Simulation summary

With PBEsol, we obtain for neutral O at an interstitial site (O_i) in Sr2Pd6BSi [C2/m] (30-atom simulation cell, with respect to the elemental phases) an E_form of -2.06 eV.
Calculations on Hg2Zn3Te5 (100) [I-4m2] (4.4 Å thin film) with PBEsol yield an electron affinity of 3.51 eV.
Calculations on CuCd6InO8 [P-42m] with PBEsol yield an a-axis lattice constant of 5.023 Å and a c lattice constant of 9.812 Å.
With PBEsol, we obtain for a neutral Mg-site vacancy (VMg) (site 3 of 3) in Mg3S2Se [Cc] (48-atom simulation cell, with respect to the elemental phases) (remark: doubtful: the cell isn't fully relaxed) an E_form of 5.74 eV.
With r2SCAN, we obtain for GaAl5P6 [R3] an a-axis lattice constant of 6.690 Å and a c lattice constant of 19.06 Å.
Calculations on Zr4Pt2NiPd [Pm] with optB86b-vdW (remark: doubtful: it includes the strain energy of another functional's geometry) yield an E_f of -0.84 eV/atom.
Calculations on the (001) surface of TiIn [Pmma] (10.2 Å film) with HSEsol yield a DOS near EF (about ±0.2 eV) of 0.880 states/eV per atom.
As measured, bulk GaAs0.5Sb0.5 (alloy, F-43m) has a band gap of 0.81 eV. Calculations on Ga2AsSb (110) [I-42d] (6.3 Å thin film) with GW (G0W0@r2SCAN) yield a calculated lowest direct band-gap energy E_dir of 1.433 eV.
With r2SCAN+D3(BJ), we obtain for Se-site P (PSe) (site 3 of 3) in Li2Ta2Se3S [P3m1] (site fraction 1/12) a substitutional energy of 0.78 eV.
Calculations on Rb10CuAuO4Te2 [I4/mmm] with BEEF-vdW yield an optical transition energy (median) of 5.004 eV.
Calculations on TlIn4I5 [Immm] with MACE-MPA-0 (machine-learned potential) yield a modulus of rigidity (Hill average) of 4.95 GPa, a Young's modulus (Voigt–Reuss–Hill average) of 13.32 GPa, an isotropic Poisson ratio (VRH) of 0.345, a polycrystalline longitudinal elastic wave velocity vl of 2.078 km/s, a transverse wave speed cT in a polycrystalline solid of 1.010 km/s and a Debye temperature (elastic) of 95.40 K.
Calculations on CdZn2SSe2 (100) [I-4m2] (6.0 Å thin film) with r2SCAN yield an electron affinity of 3.75 eV.
With HSE03, we obtain for Ta2S3 (110) [P2_1/m] (8.6 Å thin film) a calculated electronic band gap of 0.43 eV.
Calculations on TaRu3 [R-3m] with PET-OMAD-S (machine-learned potential) yield a V/N of 14.3 Å³ per atom.
Calculations on Au4Al3 [I4/mmm] with r2SCAN yield a V/N of 16.5 Å³ per atom.
With HISS, we obtain for ZrCu3 (0001) [P6_3/mmc] (8.4 Å thin film) a DOS near EF (about ±0.2 eV) of 0.605 states/eV per atom.
Calculations on Zr-site Ta (TaZr) in ZrTiMo2Si4 [Pmm2] (site fraction 1/4) with HSE06 yield a DOS near EF (about ±0.4 eV) of 0.394 states/eV per atom.
Calculations on Ba8LaYO10 [P4] with r2SCAN yield an E_f of -2.89 eV/atom.
With LDA, we obtain for Na2CuF4 (010) [P2_1/c] (9.2 Å thin film) an electron affinity of 4.83 eV.
With MS2, we obtain for CdMgHg2S3Se [Pm] an E_f of -0.58 eV/atom.
With r2SCANh, we obtain for In8As5Sb3 [Pm] a calculated gap between the highest occupied and lowest unoccupied levels of 0.000 eV.
Calculations on the (010) surface of Sr2Ga2Al [C2/m] (4.6 Å film) with SOGGA yield an E_vac − EF of 2.48 eV.
Calculations on Ta3VW4 (110) [P4/mmm] (9.0 Å thin film) with r2SCAN+D3(BJ)-ATM+SOC yield an E_vac − EF of 4.82 eV.
With PET-OMat-S (machine-learned potential), we obtain for Mn5Fe5Ga2 [C2/m] a modulus of rigidity (Hill average) of 86.30 GPa, a Young's modulus (Voigt–Reuss–Hill average) of 216.6 GPa and an isotropic Poisson ratio (VRH) of 0.255.
Calculations on the (11-20) facet of TlBr (thallium(I) bromide) [P6_3/mmc] (11.2 Å thin film) with r2SCAN yield a valence band maximum below the vacuum level of 5.33 eV.
Calculations on the (100) surface of PdAuAg4 [C2/m] (4.3 Å film) with r2SCAN yield a mean nearest-neighbour distance of 2.783 Å, a vertical distance between the film's topmost and bottommost nuclei of 2.749 Å and a shortest interatomic distance of 2.749 Å.
With HSE06, we obtain for Mg2Pb3S3Se2 [C2/m] a calculated widest gap in the density of states around EF of 1.019 eV and a calculated gap between the highest occupied and lowest unoccupied levels of 1.019 eV.
Calculations on VRh3 (311) [Pm-3m] (5.7 Å thin film) with HSE12s yield an E_vac − EF of 4.31 eV.
Calculations on the (110) surface of Hf4NbC2N3 [I4mm] (9.0 Å film) with PBEsol yield a DOS near EF (about ±0.2 eV) of 0.294 states/eV per atom.
With LDA, we obtain for NbO2I [Pnma] a calculated lowest direct band-gap energy E_dir of 1.005 eV.
Calculations on Au3Ag5 (100) [I-4m2] (4.1 Å thin film) with HISS yield a DOS near EF (about ±0.2 eV) of 0.230 states/eV per atom.
With PBEsol, we obtain for Co-site Ni (NiCo) (site 8 of 9) in Co9Ag7 [P3m1] (11.1% Ni substitution) a DOS near EF (about ±0.4 eV) of 0.837 states/eV per atom, a near-EF spin polarization of -59.52 %, a net spin magnetization integrated over the cell of 14.28 μ_B and a maximum site-projected spin moment of 1.807 μ_B.